Simulation summary

Task: estimate the r2SCAN+rVV10 result for the etch step (*O)2Si(CH3)2 + HF(g) + H2O(g) → (*O)2SiF(CH3) + CH4(g) + H2O(g) (HF replacing CH3, with H2O as the proton's relay) on amorphous SiO2 with 4.1 Si-CH3 per nm² (at the Si that starts bonded to O at 1.64, O at 1.65, C at 1.84 and C at 1.85 Å, whose 1.85 Å bond breaks, 1.45 nm² cell) (remark: may include the release of crowding strain; one patch of a glass that a learned potential made; one site of one small amorphous model).
Answer: zero-point correction to the reaction energy (from the separated reactants to the separated products) 0.04 eV

Task: estimate the r2SCAN+rVV10 result for the etch step (*Ge)2SiH2 → the surface without it + SiH2(g) (SiH2 leaving; once the site has reacted with 1 H2) on H-covered Si$_{0.5}$Ge$_{0.5}$(100) surface (2×1, 1 H on each dimer atom) (at the Si atom initially bonded to two H (1.49, 1.49 Å) and two Ge (2.38, 2.38 Å), 2.38 Å bond cleaved, 1.22 nm² surface cell) (remark: one random arrangement of the alloy).
Answer: zero-point correction to the reaction energy (to the separated products) -0.19 eV

Q: What does r2SCAN+rVV10 give for the reaction La-O + HF → La-F + H-O of one molecule with one La-O bond in amorphous La2O3 (at one 2.48 Å bond picked as typical, with the attacked La bonded to 7 O, and the leaving O to 4 La at angles of 93°, 98° and 103° to the bond) (remark: a learned potential made the glass; other bonds change too; the molecule falls apart with no barrier; the attacked bond doesn't fully break)?
A: The zero-point correction to the reaction energy (from the free gas and the empty glass) is 0.13 eV.

Q: What does r2SCAN+rVV10 give for the ligand transfer F* + TiCl4 → Cl* + TiFCl3, which hands Cl to a top Hf atom (originally bonded to 5 F and 3 O; already with 1 Cl in place of as many F) on fluorinated ($\bar{1}$11)-oriented slab of monoclinic HfO$_2$ with 18.3 × 10¹⁴ fluorine atoms per cm² (A = 1.31 nm² per surface cell) (remark: the ligand ends on another atom; the starting surface has a lower form; the surface is metastable, as it has a lower form)?
A: The zero-point correction to the reaction energy (from the separated reactants to the separated products) is 0.00 eV.

Q: What does r2SCAN+rVV10 give for the etch step *PtCl2 + *Cl → PtCl3(g) (the Pt is an adatom, and takes Cl from the terrace) on Pt(111) at a terrace loading of 3.7 Cl/nm² (A = 1.07 nm² per surface cell) (remark: its electronic state is in doubt; the open-shell product is less sure)?
A: The zero-point correction to the reaction energy (to the separated products) is -0.03 eV.

Q: What does r2SCAN+rVV10 give for the reaction O-H* + O-Zr(C5H5)(NMe2)2* → (O)2Zr(C5H5)(NMe2)* + HNMe2 (later ligand exchange; following O-H* + ZrCp(NMe2)3 → O-Zr(C5H5)(NMe2)2* + HNMe2; the grafted Zr is bonded to one O and two OH of the surface) on hydroxylated α-Al$_2$O$_3$ substrate, (0001) face, bridging OH site density 15.3 nm⁻² (lateral cell area of 1.37 nm²)?
A: The zero-point correction to the reaction energy (to the separated products) is -0.02 eV.

Task: estimate the r2SCAN+rVV10 result for the reaction Ge2H6(g) → Ge2H5* + H* (dissociative adsorption) at two bonded surface atoms (bare Si and bare Si) on otherwise H-terminated Si(110) (lateral cell area of 1.25 nm²) (remark: other bonds change too; the product isn't quite the equation's).
Answer: zero-point correction to the reaction energy (from the separated reactants to the product) 0.01 eV

Task: estimate the r2SCAN+rVV10 result for the reaction C (second layer) + Si (top layer) → C (top layer) + Si (second layer) (direct exchange between the top two layers; the two bonded atoms swap places directly, with no adatom or vacancy to help) on Si(001)-(2×1):H (lateral cell area of 2.36 nm²).
Answer: zero-point correction to the reaction energy 0.09 eV

Task: estimate the r2SCAN+rVV10 result for the reaction O-H* + O-GaMe2* → (O)2GaMe* + CH4 (later ligand exchange; following O-H* + GaMe3 → O-GaMe2* + CH4; the grafted Ga is bonded to one O and one OH of the surface) on hydroxylated wurtzite ZnO(0001), with 5.6 bridging OH per nm² (1.08 nm² cell) (remark: may be largely strain; the polar slab has an unscreened field).
Answer: zero-point correction to the reaction energy (to the separated products) -0.05 eV

Q: What does r2SCAN+rVV10 give for the reaction Cl* + H* → HCl(g) (recombinative desorption) at neighbouring atoms of two dimers in one row (Ge-Cl and Ge-H) on otherwise H-terminated Ge(001)-2×1 with −3.0% in-plane strain (lateral cell area of 2.41 nm²)?
A: The zero-point correction to the reaction energy (to the separated products) is -0.06 eV.

Q: What does r2SCAN+rVV10 give for the etch step *AuCl2 + *Cl → AuCl3(g) (the Au is an adatom, and takes Cl from the terrace) on Au(111) with 0.9 Cl per nm² on its terrace (1.16 nm² cell)?
A: The zero-point correction to the reaction energy (to the separated products) is -0.01 eV.

Q: What does r2SCAN+rVV10 give for the reaction CH3* + H* → CH4(g) (recombinative desorption) at two neighbouring top atoms (N-CH3 and N-H) on GaN(000$\bar{1}$) with co-adsorbed H on surrounding sites (0.75 ML H coverage, 1.05 nm² surface cell)?
A: The zero-point correction to the reaction energy (to the separated products) is -0.18 eV.

Q: What does r2SCAN+rVV10 give for the reaction B2H6(g) → BH3* + BH3(g) (dissociative adsorption; one BH3 stays on the Si atom) at the two atoms of one dimer (bare Si and bare Sb) on otherwise H-terminated Si(001)-(2×1) (lateral cell area of 2.36 nm²) (remark: other bonds change too; the surface rearranged as it relaxed)?
A: The zero-point correction to the reaction energy (from the separated reactants to the separated products) is -0.27 eV.

Task: estimate the r2SCAN+rVV10 result for the reaction Al (second layer) + Ge (top layer) → Al (top layer) + Ge (second layer) (direct exchange between the top two layers; the two bonded atoms swap places directly, with no adatom or vacancy to help) on clean Ge(001)-(2×1) (lateral cell area of 2.56 nm²).
Answer: zero-point correction to the reaction energy 0.00 eV

Q: What does r2SCAN+rVV10 give for the etch step *ReF + *F → ReF2(g) (the Re is an adatom, and takes F from the terrace) on Re(0001) at a terrace loading of 3.8 F/nm² (A = 1.05 nm² per surface cell) (remark: the open-shell product is less sure)?
A: The zero-point correction to the reaction energy (to the separated products) is -0.03 eV.

Q: What does r2SCAN+rVV10 give for the etch step *RuOCl2 + *Cl → RuOCl3(g) (the Ru is an adatom, and takes Cl from the terrace) on Ru(0001) at a terrace loading of 4.0 Cl/nm² (A = 1.01 nm² per surface cell) (remark: the open-shell product is less sure)?
A: The zero-point correction to the reaction energy (to the separated products) is -0.04 eV.

Task: estimate the r2SCAN+rVV10 result for the reaction Cl* + H* → HCl(g) (recombinative desorption) at neighbouring atoms of two dimers in one row (Ge-Cl and Ge-H) on hydrogen-covered Si$_{0.75}$Ge$_{0.25}$ (001) surface with 2×1 periodicity, apart from the reaction site, with in-plane lattice constrained to silicon (ε = −1.0%) (lateral cell area of 2.36 nm²) (remark: one random arrangement of the alloy).
Answer: zero-point correction to the reaction energy (to the separated products) -0.06 eV

Q: What does r2SCAN+rVV10 give for the etch step *IrO + *O → IrO2(g) (the Ir is an adatom, and takes O from the terrace) on Ir(111) at a terrace loading of 3.9 O/nm² (A = 1.02 nm² per surface cell) (remark: the open-shell product is less sure)?
A: The zero-point correction to the reaction energy (to the separated products) is -0.04 eV.

Task: estimate the r2SCAN+rVV10 result for the reaction Ga(CH3)3(g) → Ga(CH3)2* + CH3* (dissociative adsorption; Ga(CH3)2 goes to the N atom and CH3 to the Al atom) at two bonded surface atoms (bare Al and bare N) on adsorbate-free AlN(10$\bar{1}$0) (lateral cell area of 1.23 nm²).
Answer: zero-point correction to the reaction energy (from the separated reactants to the product) 0.04 eV

Task: estimate the r2SCAN+rVV10 result for the reaction P-O + NH3 → P-NH2 + H-O of one molecule with one P-O bond in P2O5-SiO2 glass with an atomic ratio Si:P of 8:1 (model composition Si$_{32}$P$_4$O$_{74}$) (for cleavage of one 1.58 Å bond chosen for its low final-state energy, with attack on P bound to 4 O and the leaving O bridging 1 P and 1 Si at 147°) (remark: the glass is a bond-switching model).
Answer: zero-point correction to the reaction energy (from the free gas and the empty glass) 0.11 eV

Task: estimate the r2SCAN+rVV10 result for the reaction B-C + HF → B-F + H-C of one molecule with one B-C bond in a-SiBCN containing 8 at.% H (Si$_{28}$B$_{24}$N$_{54}$C$_8$H$_{10}$ cell) (for a single B–C bond of 1.57 Å chosen as representative, the attacked B having 2 N and 1 C nearest neighbours and the leaving C having 2 B and 2 Si, at 108°, 113° and 114° to the bond) (remark: the glass is a bond-switching model; this glass's gap and easiest reactions may be those of defects; the molecule splits at another bond first).
Answer: zero-point correction to the reaction energy (from the free gas and the empty glass) 0.14 eV

Q: What does r2SCAN+rVV10 give for the reaction P (second layer) + Ge (top layer) → P (top layer) + Ge (second layer) (direct exchange between the top two layers; the two bonded atoms swap places directly, with no adatom or vacancy to help) on clean Ge(001)-2×1 (2.56 nm² cell)?
A: The zero-point correction to the reaction energy is 0.01 eV.

Q: What does r2SCAN+rVV10 give for the reaction Cl* + H* → HCl(g) (recombinative desorption) at neighbouring atoms of two dimers in one row (Ge-Cl and Ge-H) on otherwise H-passivated Ge(001)-(2×1) surface with the first atom dimerized with a single Sb atom (Sb left uncapped by H, simulation cell 2.56 nm² in area)?
A: The zero-point correction to the reaction energy (to the separated products) is -0.06 eV.

Q: What does r2SCAN+rVV10 give for the etch step *Ti + *OH + HCl(g) → *Ti-Cl + H2O(g) (HCl turning OH into H2O; once the site has reacted with 1 HCl) on clean rutile TiO$_2$(110) surface (A = 1.15 nm² per surface cell) (remark: sensitive to the slab's thickness)?
A: The zero-point correction to the reaction energy (from the separated reactants to the separated products) is 0.07 eV.